Simulation summary

Compound	Symmetry	Case	Functional	Remark	Formation energy [eV/atom]
SrRuS3	Pm-3m, No. 221	-	DFT (PBE)	-	-0.65
Mg2Cd2Zn3Se7	R3m, No. 160	-	RPBE	-	-0.84
Ba2SnRuO6	Fm-3m, No. 225	-	SevenNet-l3i5 (machine-learned potential)	-	-1.91
V9Ga10Al2	C2/m, No. 12	-	DFT (PBE)	-	-0.18
ZrTa3Si4	Pmm2, No. 25	-	DFT (PBEsol)	doubtful: it includes the strain energy of another functional's geometry	-0.37
Mn3Co20C6	Fm-3m	-	DFT (PBE)	-	0.10
Mg2CdZnS4	Pm, No. 6	-	DFT (PBEsol)	-	-1.05
Ca2WMoO8	C2, No. 5	-	DFT (PBE)	-	-2.57
Zr2V3Fe	R-3m	-	WC	-	-0.14
PbHf2SiO8	Pm, No. 6	-	MS2	doubtful: it includes the strain energy of another functional's geometry	-2.50
K4PbI6	Pbam, No. 55	-	DFT (PBEsol)	-	-1.40
Ga4SnO8	C2/m, No. 12	-	RPBE	doubtful: it includes the strain energy of another functional's geometry	-1.56
CaTaFe4	F-43m, No. 216	-	r2SCAN meta-GGA	doubtful: it includes the strain energy of another functional's geometry	0.28
PtPd2NiSi4	Pm, No. 6	-	DFT (PBE)	-	-0.52
CaIn2C2	P2/m, No. 10	-	MACE-MPA-0 (machine-learned potential)	-	0.80
Mn3ZnC	Pm-3m, No. 221	spin-polarized, FM	rSCAN	doubtful: it includes the strain energy of another functional's geometry	-0.07